Calculated properties

r²SCAN+U run on CoMnF6 (C2/c) finished: crystal density = 3.86 g/cm3, energy relative to competing phases = 40 meV per atom
r²SCAN+rVV10 run on Pd2TaSe4 (Pnma) finished: E_form = -0.63 eV atom⁻¹
r²SCAN+rVV10 run on C2SO4F4 (P21/c), (10-2) surface finished: surface energy γ = 0.12 J/m2
DFT (r2SCAN) run on MnLiCsS2 (I-4m2), (001)-oriented surface finished: IP = 2.06 eV